r2SCAN+U run on MnCO3 (space group #182) finished: formation energy from the elements = -1.81 eV atom⁻¹; vs observed: MnCO3 (R-3c): formation enthalpy -895 kJ/mol, or -1.86 eV/atom (298 K)
DFT-PBE run on layered LiRhO2 finished: formation energy from the elements = -1.22 eV atom⁻¹
optB86b-vdW run on HoScO3 (space group #63) finished: formation energy from the elements = -3.75 eV atom⁻¹
r2SCAN+U run on CeMnO3 (space group #62) finished: formation energy from the elements = -3.00 eV atom⁻¹